When orthorhombic La3ZnO6 in Cmc2_1 is calculated with r2SCAN, the ΔEf is -3.02 eV atom⁻¹.
We ran r2SCANh on Sr7SnNb16O32 in Cm and found that its ΔEf is -2.82 eV atom⁻¹.
When rhombohedral Hf3ZrC2 in R-3m is calculated with r2SCAN+rVV10, the ΔEf is -0.75 eV atom⁻¹.
We ran r2SCAN on tetragonal BaFe2As2 in I4/mmm and found that its ΔEf is -0.68 eV atom⁻¹.
When monoclinic Zr3Sn4Sb2 in C2 is calculated with r2SCAN, the ΔEf is -0.49 eV atom⁻¹.
We ran r2SCAN on hexagonal ZrBeSi in P6_3/mmc and found that its ΔEf is -0.79 eV atom⁻¹.
When monoclinic Cu16Cd7SnSi8Se24S8 in Cm is calculated with r2SCANh, the ΔEf is -0.54 eV atom⁻¹.
We ran r2SCAN on L12 LiAl3 and found that its ΔEf is -0.08 eV atom⁻¹.
We ran revTPSS on orthorhombic Nb2N3 in Pnma and found that its ΔEf is -1.01 eV atom⁻¹.
We ran r2SCAN on tetragonal CaTi2Rh3 in P4/mmm and found that its ΔEf is -0.74 eV atom⁻¹.
We ran r2SCAN on hexagonal BaSb2O(BO3)2 in P6_3/m and found that its ΔEf is -2.20 eV atom⁻¹.
We ran r2SCAN on orthorhombic ZrTaN3 in Ibca and found that its ΔEf is -1.54 eV atom⁻¹.
When rhombohedral AlGeTe in R-3m is calculated with vdW-DF-cx, the ΔEf is -0.25 eV atom⁻¹.
When tetragonal ScZn15Ge16P32 in I-4 is calculated with r2SCAN, the ΔEf is -0.28 eV atom⁻¹.
We ran r2SCAN+rVV10 on monoclinic AgSbTe in C2/m and found that its ΔEf is -0.03 eV atom⁻¹.
When orthorhombic Ba4SnSiS8 in Pmc2_1 is calculated with r2SCAN+rVV10, the ΔEf is -1.79 eV atom⁻¹.
We ran r2SCAN+rVV10 on rhombohedral GeSb2Se4 in R-3m and found that its ΔEf is -0.25 eV atom⁻¹.
We ran r2SCAN+rVV10 on triclinic Hg3Cd8ZrSe12 in P1 and found that its ΔEf is -0.59 eV atom⁻¹.
When hexagonal DyPdTl in P-62m is calculated with r2SCAN, the ΔEf is -0.74 eV atom⁻¹.
When Ba2Bi in I4/mmm is calculated with r2SCAN+rVV10, the ΔEf is -1.01 eV atom⁻¹.
We ran r2SCAN+D4 on tetradymite-type Sb2Te2Se and found that its ΔEf is -0.18 eV atom⁻¹.
We ran r2SCANh on rhombohedral PbZr7O8Se8 in R3 (non-spin-polarized) and found that its ΔEf is -2.39 eV atom⁻¹.
We ran r2SCAN on W32C15O in C2 (no spin) and found that its ΔEf is -0.01 eV atom⁻¹.
We ran r2SCAN on In12RhV3O28 in P1 and found that its ΔEf is -1.86 eV atom⁻¹.
When CaAgP in P63/mmc is calculated with r2SCAN, the ΔEf is -0.85 eV atom⁻¹.
We ran r2SCAN on orthorhombic Fe13Ni3 in Amm2 and found that its ΔEf is -0.04 eV atom⁻¹.
When triclinic LiC5H3O4N2·H2O in P1 is calculated with HSE06, the ΔEf is -0.83 eV atom⁻¹.
When orthorhombic Y2TiSnO7 in Imma is calculated with r2SCANh, the ΔEf is -3.27 eV atom⁻¹.
When monoclinic Y7FeAl24O48 in C2 is calculated with r2SCAN, the ΔEf is -3.36 eV atom⁻¹.
When trigonal K8Li8Pb7SnF48 in P312 is calculated with PBE0, the ΔEf is -2.55 eV atom⁻¹.
We ran r2SCAN+rVV10 on triclinic (NO2)8Pd(AsF6)7F6 in P-1 and found that its ΔEf is -1.61 eV atom⁻¹.
When Rh2O3(II)-type Fe2O3 is calculated with r2SCAN+U, the ΔEf is -1.65 eV atom⁻¹. As measured, Fe2O3 (hematite, R-3c) has a formation enthalpy of -196.8 kcal/mol (298 K).